{"formula": "cyclo-C(CCH3)CHCH(O)CHCH adsorbed on Ru(10-11)", "xc": "RPBE//rev-vdW-DF2", "remark": "the same calculation in rev-vdW-DF2 missed its lab check", "formation energy (against CH4(g), H2O(g) and H2(g)) [eV]": 8.41}